Compound  Symmetry  System  Functional  Remark  Result
Nb2Pd9Bi  P4/mmm  W substituting for Nb, 1 in 4  r²SCAN  -  electronic DOS in a window of about ±0.4 eV centered on the Fermi energy 0.745 states/eV per atom
monoclinic Nb5V  C2/m, No. 12  Hf substitutional on Nb (Hf_Nb) (site 3 of 3), substitution level 1/20  HISS  doubtful: it relaxed to a cell whose proportions differ from the given one's by over 8%  electronic DOS in a window of about ±0.4 eV centered on the Fermi energy 1.002 states/eV per atom
AlB2-type CrB2  P6/mmm  P substituting for B, 12.5% P  r²SCAN  -  electronic DOS in a window of about ±0.4 eV centered on the Fermi energy 0.340 states/eV per atom; spin polarization near EF 42.93 %; net spin magnetic moment per cell 9.605 μB; highest spin magnetic moment among all atomic sites 2.427 μB
monoclinic Au3O4  P2_1/c, No. 14  Pd substitutional on Au (PdAu) (site 2 of 2), substitution level 1/12  GGA-PBEsol  -  electronic DOS in a window of about ±0.4 eV centered on the Fermi energy 0.351 states/eV per atom